Computed values

ordered Ge0.5Si0.5C in No. 115, ε_biax = +2% in the (100) plane | PET-OMat-S+D3(BJ) (machine-learned potential) | elastic strain energy 13.00 meV per atom | average of the two in-plane principal stresses (tension taken as positive) 9.124 GPa